At the DFT-PBEsol level, O diffusion along the Σ13 (510)[001] symmetric tilt grain boundary in fcc Cu (remark: the same calculation in r2SCAN missed its lab check) shows a segregation energy from its most stable site in bulk Cu (negative if bound) of -1.32 eV.
According to RPBE, Mn diffusion along the coincidence interface of Cu(111) with bcc Ta(110) (matched at 14:10 surface cells, rotated by 10.2°, Ta strained by 3.1% and -2.7%) (remark: the same calculation in r2SCAN missed its lab check; an idealized interface) has a segregation energy from its most stable site in bulk Cu (negative if bound) of -0.11 eV.
According to DFT-r2SCAN, Ru diffusion along the coincidence interface of Cu(111) with β-Si3N4(0001) (matched at 9:1 surface cells, rotated by 0°, Si3N4 strained by -0.3% and -0.3%) (remark: this method missed its lab check; an idealized interface) has a segregation energy from its most stable site in bulk Cu (negative if bound) of -0.43 eV.
According to DFT-PBEsol, Si diffusion along the coincidence interface of Cu(111) with Si-terminated 3C-SiC(111) (periodic interface cell with 13:9 surface cells, 13.9° between the lattices, SiC strain -1.4% × -1.4%) (remark: the same calculation in r2SCAN missed its lab check; an idealized interface) has a segregation energy from its most stable site in bulk Cu (negative if bound) of -0.25 eV.